Computed values

According to HSE06, an O vacancy near the interface of amorphous ZrO2 on amorphous Al2O3 (3.2 Å into the amorphous ZrO2 from interface 1, at a site bonded to 3 Zr) (remark: one site in one model; a metastable level; the glass itself may hold the carrier; a lower structure may be missing; this method missed its lab check) has a trap energy ET − EV for the +2/+1 transition, with respect to the a-ZrO2 valence band of 4.45 eV, a CTL (+2/+1) depth below the a-ZrO2 CBM of 0.62 eV, a trap energy ET − EV for the +2/+1 transition, with respect to the a-Al2O3 valence band of 4.48 eV and a CTL (+2/+1) depth below the a-Al2O3 CBM of 0.96 eV.